According to r2SCAN, Rh7Ru (Fm-3m) (remark: doubtful) has a density of states within about 0.2 eV of the Fermi energy of 1.243 states/eV per atom. According to GW (G0W0 from r2SCAN), Pb2KCsO3 (C2) has a computed band gap of 2.79 eV. At the vdW-DF2 level, ordered Zr1.5Ti0.5PSe2 (Pm) (remark: doubtful) shows a density of states within about 0.2 eV of the Fermi energy of 0.479 states/eV per atom. At the r2SCANh level, ordered Si0.5Sn0.5 (P63mc) ((0001)-plane biaxial strain: +2%, cell clamped out of plane) shows a computed band gap of 0.74 eV. At the PBEsol level, ordered Sn0.125Ge0.25Si0.625 (R3m) (remark: doubtful: the gap is so narrow that the bands may be crossed or inverted) shows a computed E_g^dir of 0.287 eV. At the LDA level, ZnGaPdLa (R3m) shows a density of states within about 0.2 eV of the Fermi energy of 0.844 states/eV per atom and an average Fermi velocity of 3.959 10⁵ m/s. According to r2SCAN, Zn2PdPt3Y2 (P3m1) has a mean atomic volume of 18.5 A^3/atom. According to PET-MAD-S 1.6+D3(BJ) (machine-learned potential), Te2O3F2 (P-1) has a mean atomic volume of 14.1 A^3/atom. At the HISS level, CdZn3W4O16 (P2) (-1% biaxial strain in the (100) plane) shows a computed E_g^dir of 5.219 eV. At the r2SCAN level, HgZrTe2 (R-3m) shows a D_calc of 6.894 g cm⁻³, an average nearest-neighbour interatomic distance of 3.128 Å, a cell length a of 3.992 Å, a c of 28.64 Å and an average of the 3 shortest interatomic distances from the Te site of 2.912 Å. At the HISS level, ordered ZnSn0.5Si0.5As2 (I-42m) (at p = 0.5 GPa) shows a computed band gap of 1.12 eV. According to HSE06, AlZnSbS (R3m) has a computed E_g^dir of 0.643 eV. At the rVV10 level, WZrS2Te2 (P3m1) shows an elastic constant C33 of 46.62 GPa, an elastic constant C44 of 7.88 GPa and a Poisson's ratio (Hill) of 0.387. According to PBEsol, AuBa2As (R3m) (remark: without LO-TO splitting) has a highest-frequency Γ mode without LO–TO splitting of 135 cm-1. According to MACE-MPA-0 (machine-learned potential), In3MgBa2 (Cm) (at p = 1 GPa) has a wavenumber of the lowest-lying optical phonon at the Brillouin zone centre (negative if imaginary) of 56.14 cm-1. At the HSE06 level, TaRu5Al4 (P4/mmm) shows a mean atomic volume of 13.7 A^3/atom. At the SCAN level, B11 AgTi (P4/nmm) (+2.4% uniaxial strain parallel to [110]) shows a density of states within about 0.2 eV of the Fermi energy of 0.373 states/eV per atom, an average Fermi velocity of 4.466 10⁵ m/s, an E(ε) − E(0) of 2.830 meV per atom and a uniaxial stress (+ tensile, − compressive) of 2.145 GPa. According to r2SCAN, AgNi4 (C2/m) has a net spin moment of 0.57 Bohr magnetons per atom. At the r2SCAN level, WHf2N3 (Immm) (remark: without LO-TO splitting) shows a highest-frequency Γ mode without LO–TO splitting of 546 cm-1. At the PBEsol level, WAlInO6 (P-31c) (+2% equibiaxial strain in (0001)) shows a static dielectric constant of 25.6. At the r2SCAN level, ordered In0.5Ga0.5P0.5Sb0.5 (R3m) shows a density of states within about 0.2 eV of the Fermi energy of 0.100 states/eV per atom. At the LDA level, Ag5Ni (Cmmm) ((001)-plane biaxial strain: +1.5%, cell clamped out of plane) shows a density of states within about 0.2 eV of the Fermi energy of 0.404 states/eV per atom. At the HSE06 level, Zn4CdMgSe4STe (P1) (remark: doubtful: it includes the strain energy of another functional's geometry) shows an energy relative to the composition-weighted average of Mg2Zn4Se4STe and Cd2Zn4Se4STe in their P1 forms of 2.894 meV per atom. According to rVV10, Ti2ZrS2Se4 (C2) has a wavenumber of the lowest-lying optical phonon at the Brillouin zone centre (negative if imaginary) of 72.76 cm-1. At the r2SCAN level, InCuHf2 (P4/mmm) shows a cell length a of 3.097 Å, a c of 7.890 Å, a D_calc of 11.74 g cm⁻³ and an average nearest-neighbour interatomic distance of 2.870 Å. According to PBEsol, Zn2SnCdTe4 (C2/m) has a wavenumber of the lowest-lying optical phonon at the Brillouin zone centre (negative if imaginary) of 47.27 cm-1. At the r2SCAN+D3(BJ) level, ordered Hf0.75Zr0.25S0.5SeTe0.5 (Cm) shows a mean Zr–neighbor distance (6 nearest neighbors) of 2.687 Å and a mean Hf–neighbor distance (6 nearest neighbors) of 2.698 Å. According to r2SCAN, B2PSb (R3m) has a Hill shear modulus of 115.0 GPa, a VRH-averaged elastic modulus E of 265.7 GPa, an elastic constant C11 of 285.6 GPa, an elastic constant C12 of 51.00 GPa and an elastic constant C13 of 38.47 GPa. According to LDA, InVSbF6 (P3) ((0001)-plane biaxial strain: +2%, cell clamped out of plane) has a maximum local spin moment of 2.981 μB. At the LDA level, SnAuZr6 (Pm-3) (remark: doubtful: it includes the strain energy of another functional's geometry) shows a ΔH_f of -0.43 eV/atom. According to LDA, WPtPbO6 (P312) has an effective mass of electrons of 0.80 m_e. According to PBEsol, Ag2Ni3Mg (P-3m1) has a wavenumber of the lowest-lying optical phonon at the Brillouin zone centre (negative if imaginary) of 97.15 cm-1.